When ZnTe (F-43m, no. 216) (applied [001]–[110] shear of +1.5%) is calculated with PBEsol+U, the strain energy per atom is 0.625 meV atom⁻¹ and the stress in shear is 0.476 GPa.
When Ba2NF (R-3m) (+1.6% biaxial strain in the (0001) plane) is calculated with DFT (r2SCAN), the strain energy per atom is 3.412 meV atom⁻¹ and the avg. in-plane stress (+ = tension) is 1.475 GPa.
When AlAgSe2 (P3m1, no. 156) (ε = +1.5% along [1-100], all other strain components zero) is calculated with revTPSS, the strain energy per atom is 1.461 meV atom⁻¹ and the uniaxial tensile stress (negative in compression) is 1.470 GPa.
We ran DFT-PBEsol on Ruddlesden-Popper TiSr2O4 (applied [001]–[110] shear of +0.75%) and found that its strain energy per atom is 0.166 meV atom⁻¹ and its stress in shear is 0.523 GPa.
We ran PET-OMat-S (machine-learned potential) on ZnRu3 (P-6m2, no. 187) (+1% isotropic strain within the (10-10) plane) and found that its strain energy per atom is 3.488 meV atom⁻¹ and its avg. in-plane stress (+ = tension) is 3.951 GPa.
We ran PET-OMAD-S (machine-learned potential) on Al3V2 (C2/m, no. 12) (-1% uniaxial strain parallel to [001]) and found that its strain energy per atom is 0.644 meV atom⁻¹ and its uniaxial tensile stress (negative in compression) is -1.514 GPa.
We ran GFN1-xTB (tight binding) on Ge2Si (P-3m1, no. 164) (-1.5% isotropic strain within the (0001) plane) and found that its strain energy per atom is 5.355 meV atom⁻¹ and its avg. in-plane stress (+ = tension) is -2.505 GPa.
When In4SnO8 (C2/m) (-2.4% uniaxial strain along [001]) is calculated with r²SCAN+rVV10, the strain energy per atom is 2.601 meV atom⁻¹ and the uniaxial tensile stress (negative in compression) is -2.393 GPa.
We ran PET-OMat-S (machine-learned potential) on GaBNSb (P3m1, no. 156) (+2.4% isotropic strain within the (0001) plane) and found that its strain energy per atom is 12.62 meV atom⁻¹ and its avg. in-plane stress (+ = tension) is 5.169 GPa.
When ordered Pb2CdS1.5Se1.5 (C2/m, no. 12) (+0.75% uniaxial strain parallel to [010]) is calculated with DFT-PBEsol, the strain energy per atom is 0.293 meV atom⁻¹ and the uniaxial tensile stress (negative in compression) is 0.501 GPa.
When MoAlB4 (P6/mmm) (-2.4% uniaxial strain along [1-100]) is calculated with PET-OMat-S (machine-learned potential), the strain energy per atom is 9.089 meV atom⁻¹ and the uniaxial tensile stress (negative in compression) is -14.56 GPa.
When Fr2WOCl5 (I4mm) (+3% biaxial strain in the (001) plane) is calculated with DFT-PBEsol, the strain energy per atom is 2.620 meV atom⁻¹ and the avg. in-plane stress (+ = tension) is 0.382 GPa.
When Rb3WO3F3 (R3) (+4.5% shear strain between [1-100] and [11-20]) is calculated with DFT (r2SCAN), the strain energy per atom is 1.386 meV atom⁻¹ and the stress in shear is 0.525 GPa.
We ran SevenNet-l3i5+D3(BJ) (machine-learned potential) on Cd2Sn2As2BiSb (C2, no. 5) (+2.4% uniaxial strain parallel to [100]) and found that its strain energy per atom is 1.493 meV atom⁻¹ and its uniaxial tensile stress (negative in compression) is 0.641 GPa.
We ran SCAN on zinc-blende HgSe (F-43m) (-3% biaxial strain in the (111) plane, other dimensions held) and found that its strain energy per atom is 20.28 meV atom⁻¹ and its avg. in-plane stress (+ = tension) is -3.940 GPa.
We ran DFT (r2SCAN) on PbTe (P63/mmc, no. 194) (+2.4% isotropic strain within the (11-20) plane) and found that its strain energy per atom is 8.555 meV atom⁻¹ and its avg. in-plane stress (+ = tension) is 1.616 GPa.
When MgSr2Sb2 (Cmc21, no. 36) (-0.8% uniaxial strain parallel to [001]) is calculated with DFT (r2SCAN), the strain energy per atom is 0.189 meV atom⁻¹ and the uniaxial tensile stress (negative in compression) is -0.224 GPa.
We ran DFT (r2SCAN) on MgCN2 (R-3m, no. 166) (-1% uniaxial strain parallel to [11-20]) and found that its strain energy per atom is 0.569 meV atom⁻¹ and its uniaxial tensile stress (negative in compression) is -1.367 GPa.
When PtLi2O3 (C2/m, no. 12) (+2.25% uniaxial strain parallel to [100]) is calculated with DFT (r2SCAN), the strain energy per atom is 2.542 meV atom⁻¹ and the uniaxial tensile stress (negative in compression) is 3.892 GPa.
When CdZnSrF6 (P312, no. 149) (+1% isotropic strain within the (0001) plane) is calculated with DFT (r2SCAN), the strain energy per atom is 0.766 meV atom⁻¹ and the avg. in-plane stress (+ = tension) is 0.801 GPa.
When rhombohedral NbKO3 (R3m, no. 160) (+1% isotropic strain within the (0001) plane) is calculated with LAK, the strain energy per atom is 1.872 meV atom⁻¹ and the avg. in-plane stress (+ = tension) is 2.579 GPa.
When CuNb2CS2 (P3m1, no. 156) (-1% isotropic strain within the (11-20) plane) is calculated with PET-OMat-S (machine-learned potential), the strain energy per atom is 2.670 meV atom⁻¹ and the avg. in-plane stress (+ = tension) is -2.822 GPa.
We ran DFT-PBEsol on Li2HgSnSeTe3 (Cm) (+2.4% uniaxial strain along [010]) and found that its strain energy per atom is 1.991 meV atom⁻¹ and its uniaxial tensile stress (negative in compression) is 0.875 GPa.
When GaAlNP (P3m1) (-2.25% uniaxial strain along [11-20], other dimensions held) is calculated with DFT-PBEsol, the strain energy per atom is 4.338 meV atom⁻¹ and the uniaxial tensile stress (negative in compression) is -4.360 GPa.
When CuSiO3 (Pmma, no. 51) (+3% uniaxial strain parallel to [010]) is calculated with PET-OMat-S+D3(BJ) (machine-learned potential) (remark: not the ground state), the strain energy per atom is 9.595 meV atom⁻¹ and the uniaxial tensile stress (negative in compression) is 8.829 GPa.
We ran DFT-PBEsol on Cu2SiO4 (I-42d, no. 122) (+1.6% isotropic strain within the (001) plane) (remark: doubtful) and found that its strain energy per atom is 1.477 meV atom⁻¹.
When Sr2SiF8 (C2/m) (+3% uniaxial strain along [001], other dimensions held) is calculated with DFT (LDA), the strain energy per atom is 5.765 meV atom⁻¹ and the uniaxial tensile stress (negative in compression) is 4.393 GPa.
When GaInAsSb (P3m1) (+1.5% biaxial strain in the (11-20) plane, other dimensions held) is calculated with PBE0+SOC, the strain energy per atom is 5.519 meV atom⁻¹ and the avg. in-plane stress (+ = tension) is 1.960 GPa.
When B7P2As3Sb2 (R3m) (+1.2% biaxial strain in the (11-20) plane) is calculated with PET-MAD-S 1.6 (machine-learned potential), the strain energy per atom is 4.114 meV atom⁻¹ and the avg. in-plane stress (+ = tension) is 3.800 GPa.
We ran OFR2 on SrMg2N2 (P-3m1) (+1.5% uniaxial strain along [1-100]) and found that its strain energy per atom is 1.545 meV atom⁻¹ and its uniaxial tensile stress (negative in compression) is 2.490 GPa.
We ran DFT-PBEsol on half-Heusler RhScTe (+2.25% (001) biaxial strain, out-of-plane dimension fixed) and found that its strain energy per atom is 17.05 meV atom⁻¹ and its avg. in-plane stress (+ = tension) is 5.611 GPa.
When L10 PtV (ε = +2% along [001], all other strain components zero) is calculated with PET-OMat-S (machine-learned potential), the strain energy per atom is 6.122 meV atom⁻¹ and the uniaxial tensile stress (negative in compression) is 6.708 GPa.